rutile SnO2 (P42/mnm), N on O's site, charge 0, spin 1/2, about C2v symmetry, nucleus: Sn with 6 O at 2.04 to 2.07 Å, 4.7 Å from the atom with the most spin
functional: r2SCAN on HSE06 geometries
remark: the isotropic part lacks core polarization
isotropic ¹¹⁹Sn hyperfine coupling constant A$_{iso}$: 30.2 MHz
axial hyperfine parameter b(¹¹⁹Sn) in A∥ = a + 2b: 0.70 MHz